First-principles data

crystal, symmetry, case, functional, remark, result
Au₂InCuSb₂, No. 160, -, rev-vdW-DF2, -, density of states within about 0.2 eV of the Fermi energy 0.430 states/eV per atom
TaNbSb2, Pmm2, -, r²SCAN-L, -, density of states within about 0.2 eV of the Fermi energy 0.252 states/eV per atom
TaGe, P-6m2, -, HSE12s+SOC, -, density of states within about 0.2 eV of the Fermi energy 0.288 states/eV per atom; mean Fermi speed 8.096 10⁵ m/s
TaNbMoAu, F-43m, -, mBEEF, -, density of states within about 0.2 eV of the Fermi energy 0.739 states/eV per atom; mean Fermi speed 4.090 10⁵ m/s
MgMnNi₄Au₂N₂, No. 139, -, PBEsol+SOC, not the ground state, density of states within about 0.2 eV of the Fermi energy 0.559 states/eV per atom; largest local magnetic moment (spin contribution) 3.131 μB; magnitude of the largest atomic orbital magnetic moment 0.026 μB
YTaN₂, No. 194, -, PBEsol, -, density of states within about 0.2 eV of the Fermi energy 0.037 states/eV per atom; Voigt–Reuss–Hill shear modulus 175.4 GPa; Young's modulus (Voigt–Reuss–Hill average) 430.9 GPa; elastic constant C11 481.2 GPa; elastic constant C12 147.2 GPa; elastic constant C13 150.6 GPa
TaMoAuPt, No. 47, -, LDA, -, density of states within about 0.2 eV of the Fermi energy 0.900 states/eV per atom; mean Fermi speed 3.469 10⁵ m/s
CoSi₂ (cobalt disilicide), No. 140, at 4.5 GPa, r2SCAN, -, density of states within about 0.2 eV of the Fermi energy 0.312 states/eV per atom